Simulation summary

* dissociative electron attachment to gas-phase LiCl yielding Cl⁻ and Li: CCSD(T)//ωB97X-D3(BJ) (remark: not checked against measurements) thermochemical onset at 0 K 1.26 eV
* amorphous ternary oxide containing gallium and zinc in a mole ratio of 2 to 1, O atom (neighbours Ga at 1.88 Å (which has 3 O), Ga at 1.89 Å (4 O), Zn at 2.09 Å (4 O); 3.22 Å from the defect) at an O vacancy (charge +1; the missing O was bonded to 2 Ga and 1 Zn; nearest metals Ga at 1.9 Å, Zn at 2.3 Å, Ga at 2.4 Å, Ga at 2.9 Å and Ga at 3.3 Å): HSE06 on r2SCAN geometries (remark: a learned potential made the glass; this form is never the stable one in HSE06) s-projected atomic spin population (PAW sphere) 0.004 electrons, p contribution to the atom's net spin in its projector augmented-wave (PAW) sphere 0.051 electrons
* Si(nPr)(OMe)3 adsorbed on amorphous HfO2 with 6.7 OH per nm², adsorbed without dissociation, 0.42/nm²: ωB97M-V//r2SCAN+rVV10 (remark: not checked against measurements; one small patch, and a learned potential made the glass) E_ads (negative for stable adsorption) -1.67 eV
* cubic Ge [Fd-3m, no. 227], Ti substituting for Ge at an extrinsic stacking fault (ESF) on (111), net charge 0 e: r2SCAN (VASP) (remark: not checked against measurements) E_seg at the site nearest the fault plane, negative for binding -0.073 eV, E_seg at the most stable site near the fault, negative for binding -0.115 eV, change in fault energy per 1% of sites, estimated for a dilute random solid solution -7.4 mJ/m²
* H2O adsorbed on Mo(110) with an Br precoverage of 6.2 nm⁻², supercell area of 1.12 nm²: rev-vdW-DF2 net Bader charge of the adsorbate 0.00 e, work-function difference between the surface with and without the adsorbate -0.18 eV, top harmonic vibrational frequency of the adsorbed species 3590 cm⁻¹
* Ru in place of one Ir atom 0.7 Å below the stepped Ir(211) surface: rev-vdW-DF2 (remark: this method missed its lab check on pure metals) E_f(Ru_Ir) with respect to solid Ru and Ir 0.04 eV, solute segregation energy (zero at the corresponding site 4.6 Å deep, negative where this site is more stable) 0.21 eV
* amorphous Al2O3 between Pt(111) electrodes, Al atom (bonded to 6 O at 1.86 to 2.12 Å; 3.4 Å into the amorphous Al2O3 from the electrode's outer plane) in a stack: r2SCAN (remark: one small model of the interface) ground-state net Bader charge on the aluminum atom 2.59 e, change in the atom's electron count on creating its core hole, for bands within about 1 eV of the Fermi level 0.00
* pair of neutral F and Os atoms in vacuum, lowest state found, classical two-body scattering using the repulsive portion of V(R), COM collision energy: scalar-relativistic MP2 (remark: not checked against measurements) momentum transfer cross-section σ_mt at a collision energy of 100 eV 2.93 Å², momentum transfer cross-section σ_mt at a collision energy of 300 eV 1.83 Å²
* gas-phase dissociation MoCl3(NCMe)⁻ → MoCl2(NCMe) + Cl⁻, NCMe: acetonitrile: ωB97M-V//ωB97X-D3(BJ) (remark: not checked against measurements) 0 K dissociation energy 1.84 eV
* O_i in amorphous InGaZnO4 generated with a cooling rate of 270 K/ps, at a site where it rests at charge 0 as a peroxide ion, with O bonded to In at 2.16 Å, In at 2.19 Å, Zn at 2.37 Å, and O bonded to Zn at 1.96 Å, Zn at 2.06 Å: r2SCAN (remark: a learned potential made the glass; not checked against measurements, and a related check on crystals missed; a single hole may be bound too weakly; one site in one model; a lower form of another sort isn't counted) correlation energy U -0.38 eV
* amorphous SiO2 with 4.1 OH per nm², full inhibitor layer of (diethylamino)trimethylsilane (bound by SiMe3(NEt2) + H* → SiC3H9* + C4H11N), 1.45 nm² cell, 2.8 molecules per nm²: optB88-vdW//r2SCAN+rVV10 (remark: r2SCAN+rVV10 missed its lab check on layers' densities and losses; one patch of a glass that a learned potential made; the slab has a lower form) layer-averaged reaction energy per molecule -1.01 eV, reaction energy of putting back the most weakly held molecule -0.76 eV
* bare (100) face of TiN, reaction [C2H3O2]* + Mo(NMe2)4 → NMe2* + [C2H3O2]Mo(NMe2)3* (Mo(NMe2)4 = tetrakis(dimethylamido)molybdenum) at a full inhibitor layer of acetic acid (bound by AcOH → C2H3O2* + ½ H2; 5.6 per nm²), surface cell area 1.78 nm²: optB88-vdW//r2SCAN+rVV10 (remark: not checked against measurements; from a constrained structure, not a true saddle; its electronic state is in doubt) transition-state energy relative to the separated reactants 2.96 eV, E_a from the adsorbed state 3.69 eV
* clean C54-TiSi2(001) slab, surface Si atom (bonded to 3 Si and 4 Ti, and to Ru of the adsorbate; 0.7 Å below the adsorbate-free surface's top heavy atom) beside intact adsorbed RuO4, adsorbed at an areal density of 0.64/nm²: r2SCAN on r2SCAN+rVV10 geometries (remark: the thin slab distorts; the surface is metastable, as it has a lower form; partly dissociated, with a bond stretched by over 18%; at best metastable, as a reacted form is lower; a bond of the surface opens) net Bader charge of the silicon atom in the ground state -0.26 e, Bader atomic charge q(Si) in the core-hole final state, hole charge counted -1.48 e
* gas-phase dissociation CHCl=CHCl⁻ (much stretched) → CHClCCl + H⁻, parent molecule: (Z)-1,2-dichloroethylene: ωB97M-V//ωB97X-D3(BJ) (remark: not checked against measurements) 0 K dissociation energy 3.96 eV
* Ge-doped InAs (F-43m, 6.25% of As sites substituted, 1.1×10²¹ cm⁻³), periodic dopant array, charge state q = 0, cell fixed to the undoped r2SCAN+rVV10 lattice, no SOC: TASK on r2SCAN geometries (remark: not checked against measurements) energy shift of the top of the valence band on doping, with the cores of the host atoms lined up 0.205 eV, Bloch spectral weight of the VB edge 92 %, VBM weight on Ge 10 %, CBM shift upon doping, with host-core alignment 0.154 eV, band-unfolding weight of the CBM state 98 %, percentage contribution of germanium to the conduction band minimum (CBM) 3.3 %
* the reaction CH3CH2C* → CH3CHC* + H* on Rh(211): r2SCAN+rVV10//rev-vdW-DF2 (remark: not checked against measurements; the slab's lower magnetic state isn't used) surface reaction energy ΔE, each adsorbate in its own cell -0.23 eV